First-principles data

We ran r2SCAN+rVV10 on a C atom (in a molecule with no bond to the surface; bonded to 4 C) of intact adsorbed dicobalt hexacarbonyl tert-butylacetylene on SiO2 (amorphous, 4.1 surface OH per nm²) (θ = 0.69 nm⁻²) (remark: one small patch, and a learned potential made the glass; the surface is metastable, as it has a lower form) and found that its minimum C–C bond length is 1.50 Å, its length of the longest carbon–carbon bond is 1.54 Å and its perpendicular height above the outermost heavy atom of the adsorbate-free substrate is 0.4 Å.

We ran r²SCAN on Cd solute atom at an Ru lattice site near the I2 SF on (0001) of Ru [P6_3/mmc] (remark: this method missed its lab check; the reference site may not be converged) and found that its change in fault energy per 1% of sites, estimated for a dilute random solid solution is -39.4 mJ/m².

When a free-standing Hf0.5Zr0.5O2 slab (parent phase: monoclinic P21/c, orientation: (111), cation layers: 5) (layered Hf/Zr ordering, 1 adsorbed HCl per face, 49 Å² surface cell) is calculated with r2SCAN+rVV10 (remark: not checked against measurements; sensitive to the arrangement of H; the k-mesh can miss a band edge), the electron affinity Eea of the termination with the higher vacuum energy, using the bulk conduction band edge is 3.84 eV and the electron affinity χ of the lower-E_vac face, referenced to the bulk conduction band minimum is 3.81 eV.

When the surface step CH3O(ads) → CH3(ads) + O(ads) on CsCl-structured RuSi(110) with mixed Ru/Si termination is calculated with rev-vdW-DF2 (remark: this method missed its lab check; the program warned about an electronic state), the energy barrier for the surface reaction from the adsorbed initial state is 1.50 eV.

We ran rev-vdW-DF2 on H2* → 2 H* on CH-precovered Ir(111) (7.8 CH/nm²) (slab area 1.03 × 10⁻¹⁴ cm² per cell) (remark: this method missed its lab check on clean surfaces' barriers; a stray imaginary mode, so a lower structure may lie near; the saddle is mainly another motion than the bond's breaking) and found that its energy barrier for the surface reaction from the adsorbed initial state is 0.29 eV, its Ea of the reverse step, with the products adsorbed apart as the reference is 0.85 eV and its Ea,app (from the gas-phase reactant) is 0.16 eV.

We ran transition-state theory on rev-vdW-DF2//r2SCAN+rVV10 on bis(tert-butylimido)bis(dimethylamido)molybdenum adsorbed on a full inhibitor layer of aniline (bound by aniline → C6H6N* + ½ H2; 2.6 per nm²) on Mo (110), bare (at a gas pressure of 10 Pa, in a 1.54 nm² simulation cell) (remark: not checked against measurements; with estimated vibrations) and found that its base-10 logarithm of the equilibrium fractional coverage of the intact adsorbate at 250 °C, without reactions is -9.3.

We ran DD-r2SCAN on the complex formed by a nitrogen atom occupying an oxygen lattice site and a nitrogen atom occupying an oxygen lattice site in wurtzite ZnO (lowest-energy configuration for each charge state) (remark: not checked against measurements) and found that its lowest principal value of the defect elastic dipole, q = -1, Fermi energy at the valence-band maximum (expansion positive) is -1.9 eV, its P2 (principal elastic dipole components ordered P1 ≤ P2 ≤ P3, positive = expansive), q = -1, EF = E_VBM is 1.8 eV and its largest eigenvalue of the defect force-dipole tensor at charge -1, with the Fermi level at the valence band edge (positive when the defect expands the lattice) is 2.9 eV.

We ran DD-r2SCAN on a nitrogen–silicon divacancy in β-Si3N4 (3-fold Si-coordinated N site, mean distance 1.73 Å, total magnetic moment 1 μB for q = -2 and 0 μB for q = -3) (remark: one charge is never the lowest (negative U); such barriers missed their lab check, and real ones can be far lower) and found that its Eb,n (classical, CC diagram, q = -2 before capture) is 2.27 eV, its Marcus-theory energy barrier to electron capture, initial charge -2 is 2.47 eV and its Marcus barrier height for hole trapping at the defect with charge -3 is 1.21 eV.